Simulation summary

Crystal	Symmetry	Functional	Result
Ba2LaAg6	P6/mmm	DFT (r2SCAN)	partial DOS of Ba 5d states at EF per eV and Ba atom 0.88; partial DOS of La 5d states at EF per eV and La atom 1.73; partial DOS of La 4f states at EF per eV and La atom 0.20; partial DOS of Ag 4d states at EF per eV and Ag atom 0.034
PtPdMnSc	Pmmm, no. 47	DFT (r2SCAN)	partial DOS of Sc 3d states at EF per eV and Sc atom 0.43; partial DOS of Mn 3d states at EF per eV and Mn atom 0.33; partial DOS of Pd 4d states at EF per eV and Pd atom 0.26; partial DOS of Pt 5d states at EF per eV and Pt atom 0.24